C5H8ON2F4 [C2/c, no. 15] by HSE06+D3 -> theoretical band gap 6.77 eV
Re8RuOs [Amm2, no. 38] by DFT-r2SCAN -> theoretical band gap 0.00 eV
TiSi3C4 [P3m1, no. 156] by DFT-HSE06 -> theoretical band gap 2.05 eV
Ba3Mg6Bi5Sb [P-3m1, no. 164] by DFT-HSE06 -> theoretical band gap 1.16 eV
ZnTcO3 [Pca21, no. 29] by DFT-HSE06 -> theoretical band gap 2.53 eV
ZnTeSe2 [I-43m] by DFT-HSE06 -> theoretical band gap 1.29 eV
BaZnF4 [Cmc21, no. 36] by DFT-HSE06 -> theoretical band gap 7.14 eV
AlTaO4 [I41md, no. 109] by DFT-r2SCAN -> theoretical band gap 3.21 eV